| crystal | case | method | remark | net spin within the atom's Voronoi cell [electrons] |
|---|---|---|---|---|
| ferroelectric orthorhombic hafnium dioxide | Al atom occupying a Hf lattice site complexed with H at an interstitial site, charge -1, spin 1/2, about C1 symmetry, nucleus: Hf with 7 O at 2.05 to 2.44 Å, with the most spin | DD-PBE0 on HSE06 geometries | this charge is never the stable one; the electron may be partly the host's own | 0.280 |